{"compound": "Si(100)-(2×1), with one H on each dimer atom", "system": "one impact of a neutral 25 eV H atom, incident along the normal, on a line that passes 1.92 Å from Si 1.2 Å below the top and 0.14 Å from Si 2.5 Å below the top, slab at 0 K", "method": "r²SCAN molecular dynamics", "remark": "not checked against measurements; the pseudopotentials make the closest collision's repulsion too low; one trajectory, not a mean", "kinetic energy of the reflected H [eV]": 20.14, "share of its energy that the reflected H keeps [%]": 80.6, "exit angle of the reflected H (from the normal) [degrees]": 16, "scattering angle of the reflected H (from its incident direction) [degrees]": 164}